With DD-RSH-CAM, we obtain for substitutional Li on the Mg site (Li_Mg) in trigonal Zn2MgN2 (P-3m1) a transition level above valence band (0/-1) of 0.01 eV and a transition level below conduction band (0/-1) of 1.61 eV.
With hybrid DFT (HSE06), we obtain for O vacancy in Ba2YHO3 (P4/nmm) (site 2c at 0.25 0.25 0.92) a transition level above valence band (-1/-2) of 4.53 eV and a transition level below conduction band (-1/-2) of 0.06 eV.
Calculations on F on O's site in wolframite-type GaTaO4 (P2/c) (site 4g at 0.23 0.11 0.92) with r2SCAN with HSE06 band edges yield a transition level above valence band (+1/0) of 4.32 eV and a transition level below conduction band (+1/0) of 0.82 eV.
Calculations on a defect pair of the H interstitial and substitutional Mg on the Si site (H_i–Mg_Si) in low quartz (SiO2) with DFT (r2SCAN) (remark: Mg_Si–H_i(-3) is lower with its parts further apart; the host may rearrange around Mg_Si–H_i(-3); Mg_Si–H_i(-3) may not be converged) yield a transition level above valence band (-1/-3) of 6.63 eV.
With hybrid DFT (HSE06), we obtain for Si on N's site in Ca3N2 (R-3c) a transition level above valence band (0/-1) of 1.13 eV and a transition level below conduction band (0/-1) of 0.59 eV.
Calculations on Zn vacancy in ZnAlSbTe (R3m) with hybrid DFT (HSE06) (remark: further charges may be stable) yield a transition level above valence band (-1/-2) of 0.72 eV and a transition level below conduction band (-1/-2) of 1.33 eV.
Calculations on the H interstitial (H_i) in monoclinic CuSrSbOSe2 (P2_1/m) with hybrid DFT (HSE06) (remark: further charges may be stable) yield a transition level above valence band (+1/-1) of 1.27 eV and a transition level below conduction band (+1/-1) of 0.59 eV.
With r2SCAN with HSE06 band edges, we obtain for a Zn monovacancy (V_Zn) in monoclinic ordered Mg0.125Zn0.875O (Cm) (site 2a at 0.09 0 0.67) a transition level above valence band (-1/-2) of 1.57 eV and a transition level below conduction band (-1/-2) of 1.25 eV.